Q: What does r²SCAN give for Heusler ScPd2In (space group Fm-3m)?
A: The ΔHf is -0.88 eV atom⁻¹.

Task: estimate the r2SCAN+rVV10 result for Tm2RuSn2 (space group C2/m).
Answer: ΔHf -0.70 eV atom⁻¹

Q: What does r2SCAN+D4 give for CdSb4Te7 (space group P-3m1)?
A: The ΔHf is -0.18 eV atom⁻¹.

Task: estimate the r²SCAN result for AlCo6Mn5 (space group Cmmm).
Answer: ΔHf -0.20 eV atom⁻¹